## CaF6Si (Fm-3m, no. 225)
HSE06@PBE results
calculated band gap Eg: 9.70 eV